According to HSE, monoclinic La<sub>2</sub>AgP<sub>2</sub>O (20-1) (C2/m) (top layer La, then P, from the bulk band edges) has an E<sub>vac</sub> − E<sub>VBM</sub> of 4.14 eV.